Crystal & Method & HSE06 minimum directional coefficient of thermal expansion α_min at 300 K [ppm/°C] \\
\hline
alpha-PbO2-type TiO2 & first-order quasi-harmonic phonons in HSE06 (with r2SCAN's k-mesh correction) & 5.0 \\